DFT results

P (Cmce), Se substituting for P, 1 in 24 by PBEsol+D3(BJ) (remark: doubtful: it includes the strain energy of another functional's geometry) -> ΔE_sub 0.60 eV
monoclinic In2Ga3AlSbAs5 (No. 8), Ge substituting for In (GeIn) (next to 2 As and 2 Sb), 1 out of 6 by MACE-MPA-0+D3(BJ) (machine-learned potential) -> ΔE_sub 0.31 eV
MgZnSi2O6 (R3), Sb substituting for Si (site 1 of 2), 1 in 8 by DFT-LDA (remark: doubtful) -> ΔE_sub 6.58 eV
orthorhombic Al4P3As (No. 38), C substituting for As (CAs), biaxial ε∥ = -1.2% on (001), doping level 1/4 by revTPSS (remark: doubtful: it includes the strain energy of another functional's geometry) -> ΔE_sub 1.67 eV
hexagonal WTiSi2 (tungsten titanium silicide) (No. 187), Hf substituting for W (HfW), 1 out of 9 by PET-OMat-S (machine-learned potential) -> ΔE_sub -0.61 eV
Cd3Hg3Se2Te4 (P1), Sb substituting for Se (site 1 of 2), 1 in 4 by r2SCAN+D3(BJ) (remark: doubtful: it includes the strain energy of another functional's geometry) -> ΔE_sub 1.78 eV
coesite (SiO2) (C2/c), Al substituting for Si (site 1 of 2), 1 in 8 by MACE-MPA-0 (machine-learned potential) -> ΔE_sub 1.75 eV
monoclinic In3Al2NAs4 (No. 8), Ga substituting for Al (GaAl) (site 2 of 2), 1 out of 6 by DFT-LDA (remark: doubtful: it includes the strain energy of another functional's geometry) -> ΔE_sub 0.33 eV
HfMoC (P3m1), Zr substituting for Hf, 1 in 9 by DFT (PBE) -> ΔE_sub 0.23 eV
monoclinic SnGe2O6 (No. 5), Ta substituting for Sn (TaSn), 1 out of 4 by RPBE (remark: doubtful: it includes the strain energy of another functional's geometry) -> ΔE_sub -3.87 eV
vacancy-ordered double perovskite Cs2TeI6, Hf substituting for Te (HfTe), 1 out of 4 by optB88-vdW -> ΔE_sub -4.32 eV
trigonal Cu-Al compound Cu2Al3 (No. 164), Hg substituting for Al (HgAl) (11-fold site), biaxial ε∥ = +1.6% on (0001), doping level 1/27 by DFT-LDA (remark: doubtful: it includes the strain energy of another functional's geometry) -> ΔE_sub 0.10 eV